Calculated properties

defect chalcopyrite cobalt thiogallate; r2SCAN meta-GGA; E(lowest collinear) − E(spin spiral): 0.0 meV per magnetic atom; spin rotation per unit length along the spiral propagation direction: 0 ° per nm; deviation from collinearity of the nearest mutually rotated spins in the spin spiral: 0.00 deg; share of the cost of twisting the spins removed by exchange frustration: 60 %
Mg2MnWO6 in R3; r2SCAN+U; E(lowest collinear) − E(spin spiral): 0.0 meV per magnetic atom; spin rotation per unit length along the spiral propagation direction: 0 ° per nm; deviation from collinearity of the nearest mutually rotated spins in the spin spiral: 0.00 deg; share of the cost of twisting the spins removed by exchange frustration: 0.00 %